sapphire (alumina), interstitial Ni (Ni_i), charge +2, spin 1, about S6 symmetry
functional: PBEsol on HSE06 geometries
integrated spin density summed over all Al sites: 0.01 electrons
integrated spin density summed over all Ni sites: 1.45 electrons
integrated spin density summed over all O sites: 0.55 electrons

w-aluminum nitride, Hf–Sc complex (Hf_Al–Sc_Al), charge -1, spin 1, about Cs symmetry
functional: PBEsol on HSE06 geometries
integrated spin density summed over all Al sites: 0.38 electrons
integrated spin density summed over all Hf sites: 0.61 electrons
integrated spin density summed over all N sites: 0.49 electrons
integrated spin density summed over all Sc sites: 0.53 electrons